Calculated properties

When a silicon-for-silver substitution in L1₂-ordered Pt₃Ag (site fraction 1/8) is calculated with r2SCAN meta-GGA, the ΔE_sub is -1.1 eV. We ran r2SCAN meta-GGA on the FeRh₄(101) surface in I4/mmm (7.9 Å thick) (remark: not the ground state; doubtful) and found that its vacuum work function is 4.4 eV. When a neutral O vacancy in Ba2Mg2Sb2O in P63/mmc (42-atom cell) is calculated with r2SCAN meta-GGA, the average outward movement of the atoms coordinating the defect site is -0.180 Å and the displacement d_max of the most displaced host atom is 0.204 Å. We ran HSE06 hybrid DFT on strontium titanium trioxide in P2₁/m and found that its calculated band-gap energy is 5.8 eV. When SrTiO3 (perovskite) is measured, the band gap is 3.2 eV (n-type anode, band-gap light photon energy). When Si substituting for Al (site 1 of 3) in MnAl6 in Cmcm (1 in 36) is calculated with DFT (PBEsol), the electronic DOS in a window of about ±0.4 eV centered on the Fermi energy is 0.323 states/eV per atom. We ran r2SCAN meta-GGA on MgScCrS₄ in Imma and found that its unit cell dimension a is 7.350 Å, its cell parameter along the b axis is 7.392 Å and its cell length c is 10.42 Å. We ran DFT (PBEsol) on a neutral cobalt-site vacancy (next to 2 Al, 8 Co and 2 Ni) in Co₅Ni₂Al₅ in C2 (36-atom simulation cell) and found that its average outward movement of the atoms coordinating the defect site is -0.028 Å and its displacement d_max of the most displaced host atom is 0.402 Å. When the Ti₃Co₂(110) surface in P4/mmm (4.2 Å thick) is calculated with r²SCAN+rVV10 (remark: doubtful), the magnetic moment per atom is 0.1 μ_B/atom. When Mg₅PdAg₄ in P4/mmm is calculated with DFT (PBEsol), the heat of formation is -0.3 eV/atom. We ran r2SCAN meta-GGA on the (110) surface of Ga7Al3 in C2/m (15.3 Å film) and found that its mean nearest-neighbour (NN) spacing is 2.742 Å, its z_max − z_min of the slab's atomic positions is 14.38 Å and its closest atom–atom distance is 2.663 Å. We ran r2SCAN meta-GGA on Ag₂GeSbS₄ in Pmn2₁ and found that its cell volume per atom is 23 A^3/atom. We ran HSE06 hybrid DFT on Mg₅RhCu₄ in P4/mmm and found that its electronic DOS in a window of about ±0.4 eV centered on the Fermi energy is 0.252 states/eV per atom. When infinite-layer CaCuO₂ is calculated with vdW-DF-C09, the electronic DOS in a window of about ±0.4 eV centered on the Fermi energy is 0.193 states/eV per atom. When a neutral interstitial lithium atom in MgLu₂TiO₆ in P2₁/c (40-atom simulation cell) is calculated with r²SCAN50, the calculated occupied-unoccupied gap is 5.076 eV, the total spin magnetic moment of the cell is 1 μB and the largest single-site spin moment (m_max) is 0.737 μB. We ran r2SCAN meta-GGA on the Pd₄Ni₅(110) surface in I4/mmm (11.0 Å thick) and found that its vacuum work function is 4.8 eV. We ran HSE06 hybrid DFT on the ScPtNiGa(112̄0) surface in P6̄m2 (10.4 Å thick) and found that its electronic DOS in a window of about ±0.2 eV centered on the Fermi energy is 0.449 states/eV per atom.